DFT results

compound & case & functional & remark & CQ(⁶⁹Ga) [MHz] & quadrupolar asymmetry parameter ηQ & local spin population from Voronoi analysis [electrons] & PAW-sphere s spin population of the atom [electrons] & p contribution to the site's PAW-sphere spin magnetisation [electrons] & d-orbital spin population in the atom's PAW sphere [electrons] \\
\hline
α-gallium(III) nitride & H–P complex (Hᵢ–P_{N}), charge 0, spin 1/2, about Cs symmetry, nucleus: Ga with 4 N at 1.95 to 1.97 Å and 1 H at 2.22 Å, 2.22 Å from the atom with the most spin, mean of 2 alike & HSE06 & this charge is never the stable one & 4.83 & 0.10 & 0.008 & -0.002 & 0.001 & 0.009 \\